Computed values

When TaVN2 [P-6] (-1.5% uniaxial strain along [1-100]) is calculated with SevenNet-0 (machine-learned potential), the ΔE vs. the undeformed cell is 0.360 meV/atom and the stress along the uniaxial loading direction (positive for tension) is -0.759 GPa. We ran DFT-PBEsol on Y2InN3 [P-3m1] (at 5 GPa) and found that its relative volume change is -2.699 %.